First-principles data

r2SCAN+rVV10 predicts that sulvanite Cu3NbTe4 has a lowest optical vibration at Γ of 65 cm⁻¹ and a top vibration frequency of 265 cm⁻¹.